Computed values

[r2SCAN] germanium-doped R3m InGaZnO4 with a dopant concentration of 3.1×10²¹ cm⁻³ (25% of the indium sites), Ga and Zn occupying separate layers, ordered neutral dopants, lattice vectors from the r2SCAN-relaxed undoped crystal (remark: not checked against measurements): average linear lattice expansion if the cell were free to relax = -0.474 %, Δc/c upon cell relaxation = 0.148 %, linear strain transverse to c on releasing the cell constraint = -0.786 %, doping-induced linear strain coefficient β (ε = βN) = -1.55 Å³, calculated shift in band-gap energy when only the dopants' lattice strain is included = 0.039 eV
[r2SCAN+rVV10] S-site-doped 2H-WS2 (P63/mmc) with an atomic ratio As/(S + As) of 2.08% (7.7×10²⁰ cm⁻³), periodically doped layered bulk, dopants neutral, r2SCAN+rVV10 cell kept as before doping (remark: not checked against measurements): average linear lattice expansion if the cell were free to relax = -0.076 %, Δc/c upon cell relaxation = -0.692 %, linear strain transverse to c on releasing the cell constraint = 0.232 %, doping-induced linear strain coefficient β (ε = βN) = -1.00 Å³, calculated shift in band-gap energy when only the dopants' lattice strain is included = -0.039 eV
[r2SCAN] P-doped SiGe (F-43m, 7.3×10²⁰ cm⁻³, 3.12% of Si sites substituted), ordered alloy, neutral dopants in a periodic supercell, undoped r2SCAN lattice parameters (remark: not checked against measurements): average linear lattice expansion if the cell were free to relax = -0.068 %, doping-induced linear strain coefficient β (ε = βN) = -0.92 Å³, calculated shift in band-gap energy when only the dopants' lattice strain is included = -0.003 eV
[r2SCAN] ZnO (P63mc) with Sc on 6.25% of the Zn sites (2.6×10²¹ cm⁻³), periodic array of neutral dopants, at the undoped r2SCAN lattice (remark: not checked against measurements): average linear lattice expansion if the cell were free to relax = 0.698 %, Δc/c upon cell relaxation = 0.422 %, linear strain transverse to c on releasing the cell constraint = 0.837 %, doping-induced linear strain coefficient β (ε = βN) = 2.64 Å³, calculated shift in band-gap energy when only the dopants' lattice strain is included = -0.026 eV
[r2SCAN] Si3Ge (P-4m2) with Ga on 3.12% of the Ge sites (3.8×10²⁰ cm⁻³), ordered alloy, periodic array of neutral dopants, at the undoped r2SCAN lattice (remark: not checked against measurements): average linear lattice expansion if the cell were free to relax = 0.006 %, Δc/c upon cell relaxation = 0.042 %, linear strain transverse to c on releasing the cell constraint = -0.012 %, doping-induced linear strain coefficient β (ε = βN) = 0.15 Å³, calculated shift in band-gap energy when only the dopants' lattice strain is included = -0.002 eV
[r2SCAN] Fd-3m Si_(1−x)C_x with x = 1.85% (9.2×10²⁰ substitutional C atoms per cm³), host at its undoped r2SCAN lattice constants, with an ordered array of neutral impurities: average linear lattice expansion if the cell were free to relax = -0.707 %, doping-induced linear strain coefficient β (ε = βN) = -7.70 Å³
[r2SCAN] Fd-3m Ge with [C_Ge] = 1.4×10²¹ cm⁻³ (3.12% of lattice sites), host at its undoped r2SCAN lattice constants, with an ordered array of neutral impurities: average linear lattice expansion if the cell were free to relax = -1.157 %, doping-induced linear strain coefficient β (ε = βN) = -8.47 Å³